Within transition-state theory on optB88-vdW//r²SCAN+rVV10 (no better than guessing on published processes), the initial uptake of tricarbonyl(1,3-cyclohexadiene)ruthenium after the inhibitor trimethoxy(propyl)silane (100 Pa; a full layer wherever it stays) on bare Ru(0001) versus methylated amorphous SiO2 (a model of SiOCH), with 2.8 Si-CH3 and 1.4 OH per nm² (partial pressure of the precursor: 10 Pa) (remark: r2SCAN+rVV10 missed its lab check on sticking probabilities; first steps on ideal surfaces, not a film's selectivity; one patch of a glass that a learned potential made; the limits are for a further step that takes 1 s or no time; the slab may have a lower form; this approach missed its lab check on selectivity; uptake on Ru(0001) is rough) is found to have a lower limit of log_10[R_uptake(Ru(0001))/R_uptake(SiOCH)] at 150 °C of -2.9, a lower limit of log_10[R_uptake(Ru(0001))/R_uptake(SiOCH)] at 250 °C of -2.3, a lower limit of log_10[R_uptake(Ru(0001))/R_uptake(SiOCH)] at 350 °C of -1.8, an upper end of the range of log10(rate on Ru(0001) / rate on SiOCH) for uptake at 150 °C of -1.3, an upper end of the range of log10(rate on Ru(0001) / rate on SiOCH) for uptake at 250 °C of -0.4 and an upper end of the range of log10(rate on Ru(0001) / rate on SiOCH) for uptake at 350 °C of -0.4.